[HSE06 with spin–orbit coupling] ZrNbO4F (P2221, #17), p-type transport: (S²σ/τ)_max at T = 300 K = 14 ×10¹⁰ W/(m K² s), (S²σ/τ)_max at T = 600 K = 35 ×10¹⁰ W/(m K² s), (S²σ/τ)_max at T = 900 K = 52 ×10¹⁰ W/(m K² s)
[r2SCAN with spin–orbit coupling] yttrium nitride YN (P63/mmc, #194), conduction-band electrons: (S²σ/τ)_max at T = 300 K = 5.9 ×10¹⁰ W/(m K² s), (S²σ/τ)_max at T = 600 K = 16 ×10¹⁰ W/(m K² s), (S²σ/τ)_max at T = 900 K = 29 ×10¹⁰ W/(m K² s)
[HSE06 with spin–orbit coupling] silver cadmium gallium sulfide AgCd2GaS4 (I-42m, #121), conduction-band electrons: (S²σ/τ)_max at T = 300 K = 1.7 ×10¹⁰ W/(m K² s), (S²σ/τ)_max at T = 600 K = 4.7 ×10¹⁰ W/(m K² s), (S²σ/τ)_max at T = 900 K = 8.5 ×10¹⁰ W/(m K² s)
[r2SCAN with spin–orbit coupling] La3AgSiS7 (P63, #173), p-type transport: (S²σ/τ)_max at T = 300 K = 7.1 ×10¹⁰ W/(m K² s), (S²σ/τ)_max at T = 600 K = 10 ×10¹⁰ W/(m K² s), (S²σ/τ)_max at T = 900 K = 12 ×10¹⁰ W/(m K² s)